When EuBi2O4Br (P4/mmm, tetragonal) is calculated with r2SCAN (remark: without LO-TO splitting), the highest zone-center phonon is 523 cm⁻¹.
We ran r2SCAN+U on CaV(BO3)2 (P-1, triclinic) (300 K) and found that its lattice thermal conductivity within one 100 nm grain (a) is 7.8 W/(m K), its lattice thermal conductivity within one 100 nm grain (b) is 7.9 W/(m K) and its lattice thermal conductivity within one 100 nm grain (c) is 4.7 W/(m K).